Simulation summary

KLiZnTe₂(110) surface (C2/m), 8.3-Å-thick slab
functional: optB86b-vdW+U
remark: doubtful: it includes the strain energy of another functional's geometry
surface energy γ: 0.51 J m-2

Mn₆Cu₅AuGa₆ (C2/m), near configuration
functional: PBEsol
shortest Au–Au distance: 3.550 Å

KCeSe₄(100) surface (P4/nbm), 12.5-Å-thick slab
functional: EV93
N(E) within ~0.2 eV of EF: 0.967 states/eV per atom
spin polarisation near the Fermi level: 97.04 %
highest spin magnetic moment among all atomic sites: 0.856 Bohr magnetons

Pd₆ZnBi (P4/mmm), Sb dopant on a Bi site (Sb_Bi), 1/4 substitution
functional: PBEsol
ΔE_sub: -0.60 eV

PdAu₂Cu₂Zn₂ (C2/m)
functional: PET-OMAD-S (machine-learned potential)
compression modulus: 148 GPa

La₂Zn₅Sn (P2₁/m), neutral Zn-on-Sn antisite (Zn_Sn), 32-atom simulation cell, with respect to the elemental phases
functional: MACE-MPA-0 (machine-learned potential)
defect formation energy: 1.05 eV

CaAu2In2 (P-1), Tl substituting for In (5-fold site), 1 in 12
functional: r2SCAN
lattice constant a: 4.813 Å
lattice constant b: 5.353 Å
length of lattice vector c: 9.445 Å
avg. dopant–NN distance (5 neighbors): 2.933 Å
ΔV/V (per-atom volumes): 0.409 %

Ni₄Al(001) surface (Imma), 11.9-Å-thick slab
functional: PBEsol
N(E) within ~0.2 eV of EF: 1.171 states/eV per atom
spin polarisation near the Fermi level: -34.01 %
highest spin magnetic moment among all atomic sites: 0.293 Bohr magnetons

Ni2AuSn4 (R-3m), As substituting for Au, 1 in 4
functional: r2SCAN
lattice constant a: 4.280 Å
length of lattice vector c: 26.32 Å
avg. dopant–NN distance (8 neighbors): 2.839 Å
ΔV/V (per-atom volumes): 0.957 %

La₃Al₂O₇ (I4/mmm), Pb dopant on an Al site (Pb_Al), 1/8 substitution
functional: r2SCAN+rVV10
N(E) within ~0.4 eV of EF: 0.092 states/eV per atom

BaCuAs (I4₁md)
functional: r2SCAN
remark: doubtful: the gap is so narrow that the bands may be inverted
hole effective mass (harmonic mean over directions): 0.367 m_e

K₂Li₃I₅ (C2/m), Mg dopant on a Li site (Mg_Li) (4-fold site), 1/9 substitution
functional: r2SCAN
net spin magnetic moment per cell: 1 Bohr magnetons
highest spin magnetic moment among all atomic sites: 0.385 Bohr magnetons